| formula | space group | system | method | remark | ionization energy [eV] |
|---|---|---|---|---|---|
| KBiS2 (potassium bismuth sulfide) | - | (11-20)-oriented film, ~10 Å thick, outermost K replaced by Ag | HSE06@PBE | - | 5.72 |
| monoclinic PtSSe | C2/m, no. 12 | ultrathin sheet, layer count 3 | rev-vdW-DF2 | - | 5.36 |
| orthorhombic ordered Sn0.5Ge0.5Se | Pmc21, no. 26 | ultrathin sheet, layer count 1 | rev-vdW-DF2 | doubtful | 4.88 |
| monoclinic WMoS2Te2 | Cm, no. 8 | ultrathin sheet, layer count 1 | r²SCAN+D3(BJ) | doubtful | 4.48 |